Computed values

Within DFT-PBEsol, F1 H2 K3 (space group Immm) (at a pressure of 3 GPa) is found to have a total (electronic + ionic) dielectric constant of 5.9.